First-principles data

r2SCAN+rVV10 gives the band of the O-H stretch of OH bonded to Ge (one mode per cell) at the reacting site before the step Ge-O-H* + Hf(NMe2)4 → Ge-O-Hf(NMe2)3* + HNMe2 (earlier: GeCl4 binds at O-H and loses Cl as HCl, then H2O replaces the grafted group's Cl with OH, releasing HCl (three times)) on low-cristobalite SiO₂(101) (single-silanol coverage: 4.9 nm⁻²) (cell covering 1.6 square nanometres) an average length of the bonds undergoing the stretching vibration of 0.963 Å and a Cartesian harmonic force constant k coupling the two atoms along their bond of 49.7 eV/Å².